Simulation summary

## Pt$_2$Sn$_3$/β-Ga$_2$O$_3$($\bar{2}$01) Schottky junction
DFT-r2SCAN results
interfacial energy σ: 1.23 J/m²

## Se in place of Si at the interface of C49-TiSi2(021) on Si(110), 1.19×10¹⁴ per cm²
DFT-r2SCAN results
remark: another sort of site lies lower; the contact is strongly strained; an idealized interface; this method failed its lab check
substitutional site energy on the Si site in the fourth atomic layer of C49-TiSi$_2$, relative to the main interface site: 0.27 eV
relative energy of a dopant substituting for Si in bulk C49-TiSi$_2$ (main interface site = 0): 1.48 eV